SnSe0.375S0.625 in Pnma, configurationally random alloy / HSE06 / calculated bandgap 1.14 eV
InAsSe3 in Cmc2_1, magnesium substitutional on indium / r2SCAN+rVV10 with HSE06 band edges / (0/-) thermodynamic transition level above the valence band edge 0.01 eV / (0/-) thermodynamic transition level below the conduction band edge 1.21 eV
orthorhombic ZnGeN2 in Pna21, Ge vacancy, in equilibrium with the phases into which the crystal would decompose / r2SCAN with HSE06 band edges (remark: further charges may be stable) / formation energy at the VBM for charge state -2 12.03 eV / formation energy at the VBM for charge state -3 15.02 eV / formation energy at the VBM for charge state -4 18.36 eV
HfSiO4 in I4_1/amd, complex of antisite silicon on the hafnium sublattice and the hafnium vacancy / HSE06 (remark: the host may rearrange around Si_Hf–v_Hf(+2); the host may rearrange around Si_Hf–v_Hf(+1)) / (2+/+) thermodynamic transition level above the valence band edge 0.67 eV / (2+/+) thermodynamic transition level below the conduction band edge 6.57 eV